With DFT (PBEsol), we obtain for Ba2TiO4 in Fmm2 a net spin moment of 0.00 μB/atom.
With r²SCAN, from the optical spectrum, we obtain for Mg2CoH6 in No. 225 a free-carrier plasma energy of 3.32 eV.
Calculations on Pd5BH4 in No. 12 with r2SCAN meta-GGA yield an ωln of 22.2 meV, a clean-limit London penetration depth (r2SCAN) of 41 nm, a clean-limit coherence length (r2SCAN) of 647 nm, a relative width of the superconducting gap distribution on the Fermi surface (r2SCAN functional) of 39 % and a twice the first moment of the Eliashberg function α²F(ω) in r2SCAN of 1822 meV².
With Meep, on r²SCAN with the gap of HSE06, we obtain for LaN in F-43m a flat-lens zone efficiency at λ = 532 nm of 80 %.
With AMSET in r²SCAN, we obtain for LiAlC in No. 216 (temperature: 300, carriers: electrons, doping: 19) an electron mobility at room temperature (AMSET) of 1004 cm2/V·s, a thermoelectric power from AMSET for 10¹⁹ electrons/cm³ at room temperature of -219 uV/K and an AMSET power factor at room temperature and optimal electron doping of 27.7 μW/(cm K²).
Calculations on Mo3C2 in No. 12 with isotropic Eliashberg theory in r²SCAN yield a superconducting transition temperature from isotropic Eliashberg theory of 20.7 K. As measured, Mo3C2 (complex hexagonal, P63/mmc) has a superconducting temperature of 9 K (transition midpoint, quenched, sensitive to quench severity).
With r2SCAN meta-GGA, we obtain for KBa2CrNbReO9 in P3m1 a bulk modulus K of 177 GPa.
With HSE06 hybrid DFT, we obtain for Li2BeS2 in No. 122 a computed smallest direct gap of 4.64 eV, a calculated density of 1.85 g cm⁻³ and a decomposition energy ΔEd (compound minus competing phases) of 56 meV per atom.
Calculations on Ra2SiO4 in No. 164 with r2SCAN meta-GGA yield a rigidity modulus of 29 GPa and a Young's modulus of 75 GPa.
With HSE06, intrinsic part, bands filled at 300 K, we obtain for HfTa11C6 in No. 157 a spin Hall conductivity (HSE06) of -1264 ħ/e S/cm.
Calculations on PdBr2 in Pnnm with r2SCAN meta-GGA yield a ΔHf of -0.41 eV atom⁻¹. Experimentally, PdBr2 (Pnnm) has a formation enthalpy of -104 kJ/mol (PdCl2 type).
Calculations on the (102) surface of Fe3Co2Ir3 in P4/mmm with r2SCAN meta-GGA yield an electron work function of 4.47 eV.
Calculations on cristobalite-type BPO4 in I-4 (temperature: 300) with Boltzmann equation in PET-MAD, on a structure that the potential relaxed and DFT didn't yield a direction-averaged lattice thermal conductivity at room temperature from the phonon BTE with a machine-learning interatomic potential of 45.04 W m-1 K-1, a largest eigenvalue of the κl tensor at room temperature (MLIP + BTE) of 47.51 W m-1 K-1, a lowest directional lattice thermal conductivity at room temperature from the Boltzmann transport equation with a machine-learning interatomic potential of 40.08 W m-1 K-1, a MLIP-based Boltzmann-transport lattice thermal conductivity anisotropy (highest/lowest direction) at room temperature of 1.19, a MLIP-BTE average κ_lat at room temperature with no isotope scattering of 45.24 W m-1 K-1 and a mode-averaged relative phonon linewidth ⟨Γ/ω⟩ (MLFF + BTE, 300 K) of 0.73 %.
With vdW-DF-cx, we obtain for PbPtSe3 in Pnma a net spin moment of 0.00 μB/atom.
Calculations on KBiF4 in No. 62 with r2SCAN meta-GGA yield a net spin moment of 0.00 μB/atom.
Calculations on CaNd2B15H2 in No. 139 with r2SCAN meta-GGA yield an average volume per atom of 10.0 Å^3/atom.
With r²SCAN+U, we obtain for Mg3Ni2Mn3O8 in No. 166 (temperature: 300) (remark: without scattering by spins) a maximum directional κL at room temperature from the r2SCAN+U phonon Boltzmann transport equation of 11.97 W m-1 K-1, a directionally averaged isotopically pure lattice thermal conductivity κ_lat at room temperature from the Boltzmann transport equation with r²SCAN+U of 11.97 W m-1 K-1, a BTE-calculated LTC along the a axis at room temperature using r2SCAN+U of 11.97 W m-1 K-1, a r2SCAN+U phonon thermal conductivity in the b direction at room temperature from the Boltzmann transport equation of 11.97 W m-1 K-1 and a c-axis lattice thermal conductivity at room temperature from the Boltzmann transport equation with r2SCAN+U of 11.66 W m-1 K-1.
With r2SCAN meta-GGA, we obtain for Si2As in No. 166 (carriers: holes, per-atom: 0.1) a superconducting critical temperature Tc at a hole concentration of 0.1 per atom in r2SCAN of 0.3 K, a Tc (anisotropic, r2SCAN, 0.1 holes/atom) of 0.7 K, a r2SCAN λep at a hole doping of 0.1 h⁺/atom of 0.35 and a logarithmic average phonon frequency ω_log at 0.1 holes per atom in r2SCAN of 19.5 meV.
With r2SCAN meta-GGA, we obtain for potassium orthostannate in No. 2 a net spin moment of 0.00 μB/atom.
Calculations on high-pressure cubic palladium(II) fluoride (temperature: 300) with r2SCAN meta-GGA (remark: without scattering by spins) yield a largest eigenvalue of κ_lat (r2SCAN, phonon BTE, T = 300 K) of 10.55 W m-1 K-1, a Tr(κL)/3 of the isotopically pure material at room temperature (BTE, r2SCAN functional) of 10.78 W m-1 K-1, a lattice thermal conductivity along the a axis at room temperature from the Boltzmann transport equation with r2SCAN of 10.55 W m-1 K-1, a κL along b at room temperature (r2SCAN, phonon BTE) of 10.55 W m-1 K-1 and a c-axis κ_lat at room temperature from first-principles Boltzmann transport (r²SCAN) of 10.55 W m-1 K-1.
Calculations on Ba2SrTe3 in No. 71 with an optimally tuned hybrid with spin-orbit coupling yield a computed band gap of 2.77 eV.
With HSE06 hybrid DFT, we obtain for iridium monoboride in No. 216 (remark: without spin-orbit coupling) a computed band gap of 0.47 eV.
With r²SCANh, we obtain for Zn4Ta2O9 in No. 165 a computed band gap of 4.52 eV.
Calculations on ZnGa2SiSb4 in No. 17 with HSE06+D3 yield a net spin moment of 0.00 μB/atom.
Calculations on the (111) face of (NO)(B2F7) in No. 1 with r²SCAN+rVV10 (remark: may be polar) yield a surface energy γ of 0.27 J m⁻².
Calculations on ScSe2 in No. 12 with HSE06 hybrid DFT yield a smallest vertical energy difference, up to 5 eV, between the electron band and the next band near the conduction band edge in HSE06 of 0.69 eV and a limited electron m*_DOS (HSE06) of 0.83 m₀.
Calculations on OsAs2P2 in No. 14 with r2SCAN meta-GGA yield an average volume per atom of 17.1 Å^3/atom.
Calculations on YCo4Sn3Sb9 in R3 with HSE06 hybrid DFT yield a computed band gap of 0.25 eV.
With r2SCAN meta-GGA, we obtain for the (110) face of ZrNb8 in No. 139 a surface energy γ of 2.04 J m⁻².
Calculations on CaLa2CeN4 in No. 12 with r2SCAN meta-GGA yield a rigidity modulus of 62 GPa and a Young's modulus of 160 GPa.
Calculations on zinc tantalate in No. 60 with r²SCANh yield a static k value of 38.5. Measurements on it find a static permittivity of 38 (ceramic, at microwave frequency).
Calculations on zirconium molybdate in No. 164 with r2SCAN meta-GGA yield a highest Γ-point phonon frequency without LO–TO splitting of 1015 1/cm, a Raman shift of the strongest line from 700 to 1400 cm⁻¹ of 761 1/cm, a differential Raman cross-section per unit volume of the most intense peak between 700 and 1400 cm⁻¹ of 661.3 10⁻⁹ per cm and steradian, a fraction of the full spectrum's integrated Raman intensity due to the strongest line from 700 to 1400 cm⁻¹ of 50 % and a differential Raman cross-section per unit volume summed over all non-LO lines between 700 and 1400 cm⁻¹ of 930.7 10⁻⁹ per cm and steradian.